We ran PET-MAD-S 1.6 (machine-learned potential) on a neutral B interstitial in CsCl-type LaTl (space group Pm-3m) (32-atom cell, La-rich) and found that its energy of formation is 1.25 eV.